When Ho2SmFe2Ga7 (space group #38) is calculated with DFT-PBE, the lattice constant a is 4.166 Å, the lattice constant b is 4.169 Å and the lattice constant c is 26.31 Å.